ωB97X-D3(BJ) gives gaseous AsH2I⁻ (doublet, anion of: iodoarsine) a r(As-H) (center to ligand) of 1.520 angstrom, an As–I separation of 3.205 angstrom, a bond angle ∠(H–As–H) of 92 deg and an angle between the As–H and As–I bonds of 86 deg.
ωB97X-D3(BJ) predicts that gaseous AsH2(CF3)⁺ (doublet, cation of: (trifluoromethyl)arsine) has a r(As-H) (center to ligand) of 1.499 angstrom, an As–C separation of 2.040 angstrom, an angle between the As–C and As–H bonds of 110 deg and a bond angle ∠(H–As–H) of 110 deg.
PBE0-D3(BJ) gives gaseous AsH2(NCO) an As-H internuclear separation (center-ligand) of 1.522 angstrom, an As-N internuclear separation (center-ligand) of 1.851 angstrom, a central As atomic charge from intrinsic atomic orbitals of 0.43 e and a q(As) of the central atom from Bader analysis of 1.14 e.
ωB97X-D3(BJ) gives gaseous AsH2(NCO)⁻ (doublet, anion of: (isocyanato)arsine) a r(As-H) (center to ligand) of 1.518 angstrom, an As–N separation of 2.658 angstrom, a bond angle ∠(H–As–H) of 92 deg and an angle between the As–H and As–N bonds of 82 deg.
PBE0-D3(BJ) predicts that gaseous AsHCl2 has an As-H internuclear separation (center-ligand) of 1.527 angstrom, an As-Cl internuclear separation (center-ligand) of 2.175 angstrom, a central As atomic charge from intrinsic atomic orbitals of 0.59 e and a q(As) of the central atom from Bader analysis of 1.21 e.
ωB97X-D3(BJ) predicts that gaseous AsHMe⁻ (singlet, anion of: hydrido(methyl)arsenic) has a r(As-H) (center to ligand) of 1.537 angstrom, an As–C separation of 2.013 angstrom and an angle between the As–C and As–H bonds of 94 deg.
ωB97X-D3(BJ) gives gaseous AsH2(OH)⁺ (doublet, cation of: hydroxyarsine) a r(As-H) (center to ligand) of 1.509 angstrom, an As–O separation of 1.708 angstrom, a bond angle ∠(H–As–H) of 112 deg, a smallest H–As–O valence angle of 102 deg and a θ_max(H–As–O) of 110 deg.
PBE0-D3(BJ) gives gaseous AsH2(SiH3) an As-H internuclear separation (center-ligand) of 1.519 angstrom, an As-Si internuclear separation (center-ligand) of 2.365 angstrom, a central As atomic charge from intrinsic atomic orbitals of -0.07 e and a q(As) of the central atom from Bader analysis of 0.10 e.
ωB97X-D3(BJ) predicts that gaseous AsH2(NCO)⁺ (doublet, cation of: (isocyanato)arsine) has a r(As-H) (center to ligand) of 1.506 angstrom, an As–N separation of 1.746 angstrom, a bond angle ∠(H–As–H) of 110 deg, a smallest H–As–N valence angle of 104 deg and a θ_max(H–As–N) of 109 deg.
ωB97X-D3(BJ) gives gaseous AsHF⁻ (singlet, anion of: fluorohydridoarsenic) an As–H separation of 1.539 angstrom, an As–F separation of 1.849 angstrom and an angle between the As–F and As–H bonds of 93 deg.
ωB97X-D3(BJ) predicts that gaseous AsHPh⁻ (singlet, anion of: hydrido(phenyl)arsenic) has a r(As-H) (center to ligand) of 1.533 angstrom, a r(As-C) (center to ligand) of 1.927 angstrom and an angle between the As–C and As–H bonds of 94 deg.
ωB97X-D3(BJ) predicts that gaseous AsH2(tBu) (name: (tert-butyl)arsine) has a r(As-H) (center to ligand) of 1.522 angstrom, a r(As-C) (center to ligand) of 1.983 angstrom, an angle between the As–C and As–H bonds of 96 deg and a bond angle ∠(H–As–H) of 93 deg.
ωB97X-D3(BJ) predicts that gaseous AsH2(NMe2)⁻ (doublet, anion of: (dimethylamino)arsine) (remark: the ion is at best metastable) has a r(As-H) (center to ligand) of 1.523 angstrom, an As–N separation of 2.387 angstrom, a bond angle ∠(H–As–H) of 94 deg, a smallest H–As–N valence angle of 83 deg and a θ_max(H–As–N) of 85 deg.
ωB97X-D3(BJ) gives gaseous AsH2(NH2)⁺ (doublet, cation of: aminoarsine) a r(As-H) (center to ligand) of 1.503 angstrom, an As–N separation of 1.773 angstrom, a bond angle ∠(H–As–H) of 108 deg and an angle between the As–H and As–N bonds of 103 deg.
ωB97X-D3(BJ) gives gaseous AsH2(SH)⁺ (doublet, cation of: (sulfanyl)arsine) a r(As-H) (center to ligand) of 1.500 angstrom, an As–S separation of 2.140 angstrom, a bond angle ∠(H–As–H) of 107 deg, a smallest H–As–S valence angle of 103 deg and a θ_max(H–As–S) of 108 deg.
ωB97X-D3(BJ) predicts that gaseous AsHCl2⁺ (doublet, cation of: dichloroarsine) has an As–H separation of 1.514 angstrom, a r(As-Cl) (center to ligand) of 2.063 angstrom, a bond angle ∠(Cl–As–Cl) of 110 deg, a smallest Cl–As–H valence angle of 107 deg and a θ_max(Cl–As–H) of 108 deg.